InGaZnO4 (R3m) with Ti on 4% of the In sites (4.9×10²⁰ cm⁻³), crystal with Ga and Zn in separate layers, periodic array of neutral dopants, at the undoped r2SCAN lattice, no spin-orbit coupling / r2SCAN meta-GGA (remark: not checked against measurements) / band centre of the lowest Ti d band within the conduction band, measured from the valence band maximum 2.80 eV / lower edge of the lowest Ti d band in the conduction band relative to the VBM 2.72 eV / lowest CB-resonant Ti d band top above the valence-band top 2.84 eV / filling of the lowest Ti d level in the conduction band 0.0 % / Ti weight of the lowest Ti d level in the conduction band 81 %